Simulation summary

According to HSE06-D3(BJ)//r2SCAN+rVV10, the reaction O-H* + Ru(EtCp)2 → O-Ru(EtCp)* + EtCpH (Ru(EtCp)2 = bis(ethylcyclopentadienyl)ruthenium) at a full inhibitor layer of (dimethylamino)dimethyl(3,3,3-trifluoropropyl)silane (bound by SiMe2(C2H4CF3)(NMe2) + H* → SiC5H10F3* + C2H7N; 2.1 per nm²), less one molecule per cell, on amorphous SiO2 surface with an OH density of 4.1 nm⁻² (lateral cell area: 1.45 nm²) (remark: not checked against measurements; one patch of a glass that a learned potential made; the slab has a lower form) has a reaction energy before product desorption, relative to the separated reactants of 0.54 eV and a reaction energy from the separated reactants to the separated products of 1.79 eV.
According to rev-vdW-DF2//r2SCAN+rVV10, MoCl5 adsorbed on a full inhibitor layer of aniline (bound by aniline → C6H6N* + ½ H2; 3.3 per nm²), less one molecule per cell, on bare Ru(10-10) surface (lateral cell area: 0.92 nm²) (remark: not checked against measurements; its electronic state is in doubt; r2SCAN+rVV10's magnetism here may be an artefact) has an adsorption energy for molecular (undissociated) adsorption, negative if favorable of -2.82 eV.
At the transition-state theory on optB88-vdW//r2SCAN+rVV10 level, (tert-butylimido)tris(dimethylamido)tantalum adsorbed on a full inhibitor layer of aniline (bound by aniline → C6H6N* + ½ H2; 2.7 per nm²) on bare W(110) surface (lateral cell area: 1.48 nm²) (remark: not checked against measurements; with estimated vibrations) shows an Ea(molecular desorption, 250 °C) in the Arrhenius rate law of 1.07 eV, a decadic logarithm of the molecular desorption rate constant in s⁻¹ at 150 °C of 7.0, a decadic logarithm of the molecular desorption rate constant in s⁻¹ at 250 °C of 9.5 and a decadic logarithm of the molecular desorption rate constant in s⁻¹ at 350 °C of 11.1.
According to optB88-vdW//r2SCAN+rVV10, dicarbonyl(methylcyclopentadienyl)(nitrosyl)molybdenum adsorbed on a full inhibitor layer of butanethiol (bound by BuSH → C4H9S* + ½ H2; 5.6 per nm²) on clean (100) surface of TiN (lateral cell area: 1.78 nm²) (remark: not checked against measurements; the reference layer relaxed to a lower form) has an adsorption energy for molecular (undissociated) adsorption, negative if favorable of -0.59 eV.